Simulation summary

Calculations on ordered Ag2Te0.5Se2.5 (I4/m) with PBEsol yield a density of states within about 0.2 eV of the Fermi level of 0.449 states/eV per atom, a shear modulus (Hill average) of 25.09 GPa, a Young's modulus (Hill average) of 68.18 GPa, an elastic constant C11 of 129.2 GPa, an elastic constant C12 of 55.70 GPa and an elastic constant C13 of 49.45 GPa.

Calculations on copper germanium sulfide (P31m) with r2SCAN yield a density of states within about 0.4 eV of the Fermi level of 0.367 states/eV per atom and an energy relative to the Cmc21 structure of 97.82 meV/atom.

Calculations on RbTaSe2 (P-6m2) with PET-OMat-S+D3(BJ) (machine-learned potential) (remark: without LO-TO splitting) yield a highest zone-center phonon frequency of 266 cm⁻¹.

With PBEsol, we obtain for potassium tungstate (Fd-3m) a formation energy of -2.19 eV per atom. Experimentally, K2WO4 (C2/m) has a formation enthalpy of -1510.3 kJ/mol.

Calculations on HfPtSSe3 (Pm) with optB88-vdW (remark: without LO-TO splitting) yield a highest zone-center phonon frequency of 358 cm⁻¹.

Calculations on ordered In0.25Ga0.5Al0.25As (P3m1) with evGW0@r²SCAN yield a computed smallest direct gap of 1.280 eV.

Calculations on CsLaTe2O8 (P-3m1) with AM05 (remark: doubtful) yield a hole mass (harmonic mean over directions) of 2.734 m_e.

With r2SCAN, we obtain for MnRh2Al3 (P4/mmm) a density of states within about 0.2 eV of the Fermi level of 0.265 states/eV per atom, a spin polarisation near the Fermi level of 6.30 % and a largest spin moment on one atom of 2.992 μB.